First-principles data

Compound & Space group & Case & Functional & Remark & Result \\
\hline
Si substituting for Ru at the Σ3 (112)[1-10] symmetric tilt grain boundary in CsCl-type RuAl & - & most stable site, one solute atom per 0.87 nm² & r²SCAN & the host has moments that may be an artifact & nearest Ru neighbour distance from the Si solute 2.43 Å; nearest Al neighbour distance from the Si solute 2.62 Å; Bader charge of solute Si -0.59 e; Voronoi volume of the Si solute 14.1 Å^3 \\
H out-diffusion at the Ru(0001) surface & - & 1.7 H nm⁻², initial state: lowest-energy site 2.15–4.3 Å deep, final state: lowest-energy site ≤ 2.15 Å deep & rev-vdW-DF2 & - & overall activation barrier Ea (not ZPE-corrected) 0.65 eV; ZPE(TS) − ZPE(IS) 0.05 eV; preexponential factor A at 300 °C 9e+12 s⁻¹ \\
an extra Li atom in hydrogenated amorphous carbon (a-C:H) with 36% H & - & Fermi level at mid-gap & PBEsol on r2SCAN geometries & not checked against measurements; the glass is a bond-switching model; no lower charge was tried; charge or spin leaves the guest in some cells & preferred charge state 0.00 e \\
the aqueous cleavage of the Si-O bond of Si(OSiH3)2F-OSiH3 (a cluster model of SiO2) by water & - & 3 further explicit waters, in pure water, associative path & ωB97M-V/C-PCM//B3LYP-D4 & this method missed its lab check & reactant-complex free energy at 25 °C, referenced to the free reactants 25.4 kJ mol⁻¹; free energy of the Si–O bond-forming transition state TS1 relative to the isolated reactants at 25 °C 48.7 kJ mol⁻¹; Gibbs free energy at 25 °C of adduct intermediate Int1 referenced to the infinitely separated reactants 43.8 kJ mol⁻¹; free energy at 25 °C of the second activated complex (2 hydrogen transfers) relative to the sum of the individual reactant free energies 77.3 kJ mol⁻¹; ΔG(IM2) relative to isolated reactants (adduct, T = 25 °C) 71.4 kJ mol⁻¹; ΔG(separated reactants → adduct IM3) at 25 °C 55.5 kJ mol⁻¹ \\
CHC adsorbed on Si-terminated C49-TiSi2(021) (axes a < c < b) & - & - & rev-vdW-DF2 & - & net QTAIM charge on the adsorbate -1.93 e; adsorption-induced work function shift Δφ for a surface area of 1.36 nm² per adsorbate -0.11 eV; highest harmonic wavenumber of the adsorbate 3002 cm-1 \\
diamond cubic silicon & Fd-3m & substitutional zinc dopant, -2 charge state, excluding phonon scattering by free carriers & PBEsol (partly with r2SCAN force constants) + T-matrix and Boltzmann transport & the same calculation in r2SCAN missed its lab check on dopants that give free carriers & κL at 300 K with 1 × 10¹⁷ defects/cm³ 131 W m⁻¹ K⁻¹; lattice thermal conductivity at 300 K for a defect concentration of 1 × 10¹⁸ cm⁻³ 128 W m⁻¹ K⁻¹; κ_lat(300 K) at a defect concentration of 1×10¹⁹ cm⁻³ 114 W m⁻¹ K⁻¹; κ_latt(300 K) at a defect concentration of 1×10²⁰ cm⁻³ 74.9 W m⁻¹ K⁻¹; κ_lat(300 K) at a defect concentration of 1×10²¹ cm⁻³ 32.7 W m⁻¹ K⁻¹ \\
gas-phase dissociation ZnMe(SiH3)⁺ → Zn(SiH3) + CH3⁺ & - & - & ωB97M-V//ωB97X-D3(BJ) & not checked against measurements & dissociation energy D_0 4.13 eV \\
amorphous mixed oxide of indium, gallium and zinc in the atomic proportions 3:1:2 & - & In atom (bonded to 6 O; 3.01 Å from the defect) at interstitial H (charge -1; as H on metal; nearest metals In at 1.8 Å, In at 2.0 Å, In at 2.8 Å, In at 3.0 Å and In at 3.4 Å) & r²SCAN & not checked against measurements; a learned potential made the glass; usually not the lowest form at this charge; includes a lasting rearrangement of the glass; without the cell's charged background, about 0.2 eV higher per unit of positive charge; with the core hole its sign may differ & initial-state In 1s binding energy relative to the average for indium in the defect-free film -0.35 eV; initial-state contribution to the In 1s binding energy shift, referenced to the same atom with no defect present 0.05 eV \\
reaction NbH3Cp2(g) + 4/3 Si3H8(g) → NbSi2(s) + 2 cyclo[CH(SiH3)CHCHCHCH](g) + 23/6 H2(g) & - & - & CCSD(T) with measured sublimation enthalpies and rev-vdW-DF2's formation energy of the solid & - & reaction enthalpy at 298 K -1.42 eV \\
gas-phase dissociative ionization e⁻ + Zr(OMe) → Zr + OCH3⁺ (rearranged) + 2 e⁻ & - & - & ωB97M-V//ωB97X-D3(BJ) & not checked against measurements; an atom's spin-orbit lowering may be too small & thermochemical onset at 0 K 11.91 eV \\
CH3NCH(ads) on Cu(111) & - & - & RPBE//rev-vdW-DF2 & the same calculation in rev-vdW-DF2 missed its lab check & formation energy (gas-phase references: CH4, NH3, H2) 3.93 eV \\
gaseous BCl2(SMe)⁻ & - & doublet, anion of: dichloro(methanethiolato)borane & ωB97X-D3(BJ) & - & distance between the central B atom and a coordinating Cl atom 1.856 Å; distance between the boron and sulfur atoms 1.843 Å; angle subtended at B by two Cl atoms 111 °; angle Cl-B-S 116 ° \\